Simulation summary

Ba4N2FBr (R-3m), substitutional carbon on the nitrogen site (C_N), 1 in 8 by HISS => calculated largest gap near EF 1.536 eV, calculated HOMO-LUMO energy gap ΔEHL 1.536 eV, M_tot per cell 1 μ_B, largest single-site spin moment (m_max) 0.702 μ_B
Ti5Ta5W2 (C2/m), substitutional niobium on the tantalum site (Nb_Ta) (site 1 of 3), 1 in 15 by r2SCAN => unit-cell parameter a 13.76 Å, unit-cell parameter b 4.578 Å, cell parameter along the c axis 7.963 Å, mean dopant–neighbour distance over the 8 closest atoms 2.792 Å, ΔV/V (per-atom volumes) -0.040 %
Au8SiGeO8 (P-4) by PBEsol => V/N 15 Å^3/atom
Pb8S5SeTe2 (P2/m), neutral Pb vacancy (next to 3 S, 2 Se and 1 Te), 32-atom cell, from the pure elements by HSE06 (remark: doubtful: it includes the strain energy of another functional's geometry) => ΔEf 2.5 eV
PdNiAgIn2 (P3m1), substitutional zinc on the palladium site (Zn_Pd) (next to 6 Ag, 2 In and 3 Ni), 1 in 6 by r2SCAN => near-Fermi-level density of states (DOS, window half-width ≈ 0.4 eV) 0.456 states/eV per atom
Zn2Al7(10-10) (P-31m), 4.2 Å film by PBEsol => near-Fermi-level density of states (DOS, window half-width ≈ 0.2 eV) 0.450 states/eV per atom
CaFeNiAs2 (I-4m2), (100) surface, 6.0 Å film by PBEsol (remark: not the ground state) => net magnetization 0.3 Bohr magnetons per atom
NbNi5 (P-1) by r2SCAN => V/N 12 Å^3/atom
Ga3Al5As7Sb (Cm), substitutional mercury on the gallium site (Hg_Ga) (site 2 of 3), 1 in 6 by PBEsol => substitution energy 1.4 eV
Sc5SiTe5 (P-1), substitutional phosphorus on the tellurium site (P_Te) (site 3 of 3), 1 in 15 by r2SCAN => near-Fermi-level density of states (DOS, window half-width ≈ 0.4 eV) 0.251 states/eV per atom
perovskite NaCoF3(100), 8.4 Å film by r2SCAN+rVV10 (remark: not the ground state) => largest single-site spin moment (m_max) 2.704 μ_B
CaZrV2O8 (I-4m2), (100) surface, 7.0 Å film by HSE06 => valence band maximum below the vacuum level 8.5 eV